Computed values

| crystal | space group | system | method | conduction band minimum below the vacuum level [eV] |
|---|---|---|---|---|
| Na<sub>2</sub>LiRhH<sub>6</sub>(110) slab | Fm-3m, no. 225 | 7.6 Å film | r2SCAN meta-GGA | 2.53 |
| dibarium silicide(010) slab | Pnma, no. 62 | 13.2 Å film | HSE06 hybrid DFT | 1.97 |
| aluminium tetraoxycarbide(110) slab | Cmc2<sub>1</sub>, no. 36 | 9.6 Å film | r2SCAN meta-GGA | 3.82 |
| magnesium orthovanadate(0001) slab | R-3m, no. 166 | 9.1 Å film | HSEsol | 5.10 |
| LiMgInO<sub>3</sub>(010) slab | Imm2, no. 44 | 10.7 Å film | HSE06 hybrid DFT | 2.48 |
| RbKSc<sub>2</sub>As<sub>2</sub>O(100) slab | I4mm, no. 107 | 4.3 Å film | r2SCAN meta-GGA | 1.27 |
| Ag<sub>2</sub>HfCl<sub>6</sub> | P-31m, no. 162 | ultrathin sheet, 4 layers | r²SCAN+D3(BJ) | 4.13 |
| TaMoSe4 | Cm | sheet, 1 layer | DFT (PBEsol) | 5.21 |
| CuAl<sub>2</sub>Se<sub>3</sub>I(010) slab | Cm, no. 8 | 9.7 Å film | mBEEF | 4.18 |
| BeCd<sub>2</sub>SeTe<sub>2</sub>(100) slab | I-4m2, no. 119 | 6.4 Å film | DFT (PBEsol) | 4.01 |
| Ga3B2NP4 | R3m | (11-20) surface, 5.2 Å film | r²SCAN+SOC | 5.33 |
| Sn<sub>4</sub>GeSe<sub>5</sub>(100) slab | I4, no. 79 | 13.9 Å film | HSE06 hybrid DFT | 3.77 |
| CsAcS2 | R-3m | (11-20) surface, 8.9 Å film | HSEsol | 1.49 |
| TlHfS<sub>2</sub>F(010) slab | P2<sub>1</sub>/m, no. 11 | 7.3 Å film | DFT-LDA | 3.84 |
| niobyl arsenate(100) slab | P4/n, no. 85 | 9.9 Å film | MS0 | 5.09 |
| francium astatide(110) slab | Pm-3m, no. 221 | 13.2 Å film | DFT (PBEsol) | 2.31 |